Within DFT (PBE), Ag2 Cu1 Li1 Lu4 S8 (#8) is found to have an orientationally averaged effective hole mass (harmonic average) of 0.586 m₀.